DFT results

crystal	case	theory	remark	result
(0001) surface of α-quartz (SiO<sub>2</sub>) with 9.7 geminal silanol groups per nm²	C atom (in C12H33HfN4; bonded to 2 H, N and C; C-N 1.48 Å, C-C 1.51 Å) of reacted Hf(NEtMe)4 (turned into C12H33HfN4 (with H from the slab, on O)), areal coverage of 0.70 per square nanometer	r²SCAN+rVV10	other products may be lower	length of the shortest carbon–hydrogen bond 1.09 angstrom; longest C–H bond 1.10 angstrom; vertical distance above the highest heavy atom of the adsorbate-free surface 3.3 angstrom
Mo(110), with half a layer of O in threefold hollows (2×1)	C atom (bonded to 2 H, C and Ru) of intact adsorbed RuCpEt(CO)2, coverage 0.89 per nm²	r²SCAN+rVV10	-	length of the shortest carbon–hydrogen bond 1.08 angstrom; longest C–H bond 1.09 angstrom; C-C bond distance 1.51 angstrom; bond distance R(C–Ru) 2.18 angstrom; vertical distance above the highest heavy atom of the adsorbate-free surface 2.7 angstrom
bare Ru(0001)	C atom (bonded to 3 H and N; one of 6 alike) of intact adsorbed SiH(NMe2)3, coverage 0.99 per nm²	r²SCAN+rVV10	at best metastable, as a reacted form is lower	length of the shortest carbon–hydrogen bond 1.08 angstrom; longest C–H bond 1.10 angstrom; bond distance R(C–N) 1.49 angstrom; vertical distance above the highest heavy atom of the adsorbate-free surface 3.0 angstrom